DFT results

At the r²SCAN molecular dynamics level, the recoil ejection of NH3 from the surface of aminated monoclinic HfO2(001), with 3.8 bridging NH2 and 3.8 bridging OH per nm², then modified (added HF: 5.7 per nm²) (centre-of-mass kick of 0.6074 eV on NH3 away from the surface along its normal, not covalently bonded, N lying 0.73 Å below the highest atom, 1.06 nm² cell, 0 K, single run) shows a force on the NH3 group directed back towards the surface at 20.8 fs of 0.36 eV/Å, a force on the NH3 group directed back towards the surface at 44.8 fs of 0.32 eV/Å, a force on the NH3 group directed back towards the surface at 74.8 fs of 0.15 eV/Å and a force on the NH3 group directed back towards the surface at 113.8 fs of 0.11 eV/Å.